Calculated properties

When a Zr atom (in a molecule with no bond to the surface; bonded to 4 N) of intact adsorbed Zr(NEtMe)4 on α-cristobalite SiO2(101) surface with 2.4 OSi(CH3)3 and 2.4 OH groups per nm² (adsorbed at an areal density of 0.61/nm²) is calculated with r2SCAN ΔSCF on r2SCAN+rVV10 geometries (remark: its lab check passed, but had no case like this; one of several forms of this termination; its calibration, in a metal, may not carry over; less sure for a transition metal in a compound), the BE(Zr 3d5/2) relative to E_vac of the surface prior to adsorption (single-line experimental calibration) is 184.55 eV.
When W(CO)4 adsorbed on W(110) is calculated with r2SCAN+rVV10//rev-vdW-DF2 (remark: the same calculation in rev-vdW-DF2 missed its lab check; a ligand is bound by another atom than usual), the formation energy (reference phases: W(s), CH4(g), H2O(g), H2(g)) is 3.92 eV.
When a C atom (bonded to H, 2 C and Hf; one of 10 alike) of intact adsorbed HfCp2Cl2 on bare TiN(100) (coverage 0.86 per nm²) is calculated with PBEsol ΔSCF on r2SCAN+rVV10 geometries (remark: its lab check passed, but had no case like this; the hole is probably overscreened in this small cell; a charge-transfer final state, so the main line may lie higher), the binding energy of the C 1s photoemission line (zero at the Fermi level, calibrated using one measured line) is 285.42 eV.
We ran HSE06 ΔSCF on r2SCAN+rVV10 geometries on a Si atom (in C4H12NSi; bonded to 2 H and N, and to O of the surface) of the adsorbed product of the step O-H* + SiH2(NEt2)2 → O-SiH2(NEt2)* + HNEt2 on hydroxylated monoclinic HfO2(-111), with 2.3 terminal OH and 2.3 bridging OH per nm² (coverage 0.76 per nm²) (remark: not checked against measurements; the product may have lower forms) and found that its Si 2p3/2 core-level binding-energy shift relative to Si bonded to 2 H and 2 N in gaseous SiH2(NEt2)2 is 0.06 eV.
We ran RPBE ΔSCF on r2SCAN+rVV10 geometries on a Cl atom (in Cl5Si2; bonded to Si; one of 4 alike) of reacted Si2Cl6 (split into Cl5Si2 (on Al) and Cl (on Al)) on adsorbate-free Al(111) (adsorbed at an areal density of 0.91/nm²) (remark: its lab check passed, but had no case like this; other products may be lower; a charge-transfer final state, so the main line may lie higher) and found that its binding energy of the Cl 2p3/2 photoemission line (zero at the Fermi level, calibrated using one measured line) is 199.87 eV.
When the reaction MoO(acac)2(OH)* → MoO(acac)2* + OH* on Mo(111) (acac: acetylacetonate) is calculated with rev-vdW-DF2 (remark: this method missed its lab check; close to its periodic image, so may depend on the cell's size), the activation energy from the adsorbed reactant is 0.38 eV.
We ran RPBE on rescaled r2SCAN geometries on Br trapped at a vacancy of N in hexagonal TaN in P-6m2 (remark: not checked against measurements; the small cell strains the interstitial, raising its energy) and found that its log₁₀ cv for 50% Br trapping at 100 °C (cv in vacancies per host atom) is -105.0, its log₁₀ cv for 50% Br trapping at 400 °C (cv in vacancies per host atom) is -58.0 and its log₁₀ cv for 50% Br trapping at 800 °C (cv in vacancies per host atom) is -36.2.
We ran LAK on r2SCAN geometries on an O atom (bonded to 3 Ga; 3.00 Å from the defect) at an O vacancy holding two H (charge 0; as two H on metals; the missing O was bonded to 3 Ga; nearest metals Ga at 1.9 Å, Ga at 2.3 Å, Ga at 2.7 Å, Ga at 3.0 Å and Ga at 3.3 Å) in amorphous ternary oxide containing indium and gallium in a mole ratio of 1 to 2 (remark: such values missed their lab check; a learned potential made the glass; includes a lasting rearrangement of the glass) and found that its nuclear quadrupole coupling constant C_Q of ¹⁷O is 5.36 MHz.